formula & symmetry & method & remark & energy of mixing from Hf3Zr3GeSi2 and Nb3Zr3GeSi2 in the P-62m structure [meV/atom] \\
\hline
orthorhombic GeHfNb$_2$Si$_2$Zr$_3$ & Amm2, #38 & DFT-r2SCAN & doubtful: the cell and its end members may not have kept one structure & -11.34 \\